We ran DFT-PBEsol on TiAu4 (I4/m, no. 87) (-3% axial strain in the [110] direction) and found that its strain energy per atom is 5.341 meV per atom and its σ_uniaxial (tensile > 0) is -3.350 GPa.